Calculated properties

Formula & Space group & Case & Functional & Remark & Result & expt. \\
\hline
tetragonal RhPt₃Zn₄ & P4/mmm & - & SevenNet-0 (machine-learned potential) & - & formation energy from the elements -0.53 eV per atom & - \\
Sr2V2O7 & C2/m & - & CHGNet 0.3.0 (machine-learned potential) & - & lowest q = 0 optical phonon frequency ν_opt (minus sign if imaginary) 60.37 cm-1 & - \\
tetragonal RuSn₂ & I4/mcm & - & DFT-PBEsol & - & formation energy from the elements -0.19 eV per atom & - \\
triclinic Sn₂Si₅C₄Ge₃ & P1 & neutral Si vacancy (site 2 of 5), 28-atom cell, chemical potentials of the pure elements & LAK & doubtful: it includes the strain energy of another functional's geometry & E_f -0.15 eV & - \\
U2Ru2Sn & P4/mbm & (100) surface, 3.7 Å film & mBEEF & doubtful: it includes the strain energy of another functional's geometry & surface energy γ 1.66 J m-2 & - \\
ZnCdSb2Te4Cl2 & C2/m & - & PET-MAD-S 1.6 (machine-learned potential) & - & formation energy from the elements -0.49 eV per atom & - \\
3C-silver & - & substitutional Ir atom, 1 out of 27 & DFT-r2SCAN & - & lattice parameter a 4.091 Å; average nearest-neighbor distance at the 12-coordinate dopant site 2.868 Å; change in cell volume per atom -0.881 % & - \\
orthorhombic SnCdSSe & Pmmn & - & MACE-MPA-0 (machine-learned potential) & - & volume per atom 24.4 A^3/atom & - \\
La₄Sc & - & thin (110)-oriented layer, around 8 Å thick, {100} surface in the parent cubic setting, substitutional Gd on the outermost La sites & DFT-PBEsol & - & mean NN distance 3.299 Å; out-of-plane distance between the outermost atoms 4.791 Å; distance from a substituted site to the nearest host atom in the film 3.254 Å & - \\
YNi₂Sb₂ & - & thin (100)-oriented layer, ca. 9 Å thick, in the ordered crystal's own setting & DFT-r2SCAN & - & work function 4.23 eV & - \\
B7P4AsSb2 & Cm & neutral B vacancy (site 3 of 7), 42-atom cell, from the pure elements & DFT-r2SCAN & - & E_f 2.31 eV & - \\
trigonal RbCaVCl₆ & P312 & - & DFT-PBEsol & - & formation energy from the elements -1.83 eV per atom & - \\
tetragonal AuCu₃(100) surface & I4/mmm & t_film = 3.7 Å & OFR2 & doubtful & work function 4.83 eV & - \\
ilmenite cadmium metastannate & - & Cu substitutional on Sn, 1 out of 8 & DD-RSH-CAM & - & computed largest Eg near the Fermi energy 2.691 eV; computed occupied-unoccupied gap 0.000 eV; net magnetic moment of the simulation cell (spin only) 1 Bohr magnetons; largest local spin magnetic moment μ_spin 1.391 Bohr magnetons & undoped CdSnO3 (ilmenite, R-3): band gap = 3.07 eV \\
rhombohedral Hf₄Co₇Ge₃Si₃ & R3m & - & TASK & - & DOS within ~0.4 eV of EF 0.440 states/eV per atom & - \\
Sr3ZnPtO6 & R-3c & - & DFT-HSE06 & - & computed largest Eg near the Fermi energy 4.391 eV; computed occupied-unoccupied gap 4.391 eV & - \\